Crystal, System, Method, Remark, Classical turning point at 1000 eV [Å], Classical turning point at 3000 eV [Å]
Ar + Sn system (two neutral atoms in free space), "lowest-lying state found, central collision (b = 0), energy in the centre-of-mass frame", scalar-relativistic Hartree-Fock, not checked against measurements, 0.594, 0.3998